With GGA-PBE, we obtain for the (11-20) surface of TiIn (P-6m2) (7.7 Å film) a work function of 3.71 eV.